First-principles data

r2SCAN predicts that a neutral Se vacancy in Y2ZnSe [Cmcm] has a change in net spin moment caused by a single vacancy of 0.00 μB.